Within r²SCAN+rVV10, a neutral Zn vacancy in Zn4TeSe3 in P-43m (Zn-rich) is found to have a defect formation energy of 3.13 eV.
Within r2SCAN, a neutral La vacancy (V_La) in LaPtIn in P-62m, #189 (La-rich) is found to have a defect formation energy of 3.59 eV.
Within r2SCAN, a neutral Te vacancy (V_Te) in Sc₅Al₂Te₂ in Cmce, #64 (Te-rich) is found to have a defect formation energy of 4.14 eV.
Within r2SCAN, a neutral Sn vacancy (V_Sn) in Ti₃SnO₇ in P2₁/m, #11 (Sn-rich) (remark: Another defect let the crystal relax to a form that is 3 meV per atom lower, so the crystal is unstable at 0 K) is found to have a defect formation energy of 2.01 eV.
Within r2SCAN, a neutral Sc vacancy in ScGa7N8 in Cm (Sc-rich) is found to have a defect formation energy of 9.33 eV.
Within r2SCAN, a neutral Ge vacancy in SnGe3 in P-4m2 (site 2g at 0 0.5 0.27, Ge-rich) is found to have a defect formation energy of 2.01 eV.
Within r2SCAN, a neutral Fe vacancy (V_Fe) in Sr-122 (SrFe₂As₂) in I4/mmm, #139 (Fe-rich) is found to have a defect formation energy of 0.58 eV.
A neutral C vacancy (V_C) in zirconium carbosulfide MAX phase (C-rich) was studied in r2SCAN, where its defect formation energy equals 3.34 eV.
Within r2SCAN, a neutral Ta vacancy (V_Ta) in η-Ta₂N₃ (site 4c at 0.02 0.25 0.19, Ta-rich) (remark: Another defect let the crystal relax to a form that is 3 meV per atom lower, so the crystal may be unstable, though in a metal so small a gain may come from the sampling of k-points) is found to have a defect formation energy of 4.83 eV.
Within r2SCAN, a neutral B vacancy (V_B) in Ba₂Sc₂(B₂O₅)(BO₃)₂ in C2/c, #15 (site 8f at 0.05 0.33 0.91, B-rich) is found to have a defect formation energy of 8.06 eV.
Within r2SCAN, a neutral Fe vacancy (V_Fe) in Fe₆GaSi in P4/mmm, #123 (site 1a at 0 0 0, Fe-rich) is found to have a defect formation energy of 0.85 eV.
A neutral S vacancy in AgMg2InS4 in I-42m (S-rich) was studied in r2SCAN, where its defect formation energy equals 3.01 eV.
Within r2SCAN, a neutral O vacancy in Ba3CrO6 in Cmc21 (site 8b at 0.16 0.0 0.26, O-rich) is found to have a defect formation energy of 1.96 eV.
Within r2SCAN, a neutral Al vacancy (V_Al) in Hf₃Al₃C₅ in P6₃/mmc, #194 (site 4f at 1/3 2/3 0.18, Al-rich) is found to have a defect formation energy of 2.48 eV.
A neutral Ag vacancy in Ba6Ag3Au in P21/m (site 2e at 0.81 0.25 0.47, Ag-rich) was studied in r2SCAN, where its defect formation energy equals 0.49 eV.
A neutral Sb vacancy in NbSiSb in P4/nmm (Sb-rich) was studied in r2SCAN, where its defect formation energy equals 2.73 eV.
Within r²SCAN+U, a neutral P vacancy (V_P) in CuFeO(PO₄) in Pnma, #62 (P-rich) is found to have a defect formation energy of 12.51 eV.
A neutral Y vacancy (V_Y) in YPdGa in Pnma, #62 (Y-rich) was studied in r2SCAN, where its defect formation energy equals 3.28 eV.
Within r²SCAN+rVV10, a neutral Cd vacancy (V_Cd) in ordered Mg₀.₂₅Cd₀.₇₅Te in I-42m, #121 (site 4d at 0 0.5 0.25, Cd-rich) is found to have a defect formation energy of 3.14 eV.
A neutral Cu vacancy in LaCu2Ge2 in I4/mmm (Cu-rich) was studied in r2SCAN, where its defect formation energy equals 0.87 eV.
A neutral B vacancy (V_B) in Sc₂RhB₆ in Pbam, #55 (site 4h at 0.02 0.29 0.5, B-rich) was studied in r2SCAN, where its defect formation energy equals 2.01 eV.
Within r2SCAN, a neutral O vacancy in Ba2Si3O8 in P21 (site 2a at 0.5 0.36 0.71, O-rich) is found to have a defect formation energy of 5.47 eV.
A neutral Ac vacancy in Ac3Al2RhO9 in P-3m1 (site 2d at 1/3 2/3 0.84, Ac-rich) was studied in r2SCAN, where its defect formation energy equals 9.03 eV.
A neutral Si vacancy (V_Si) in langasite-type BNGS (Si-rich) was studied in r2SCAN, where its defect formation energy equals 12.56 eV.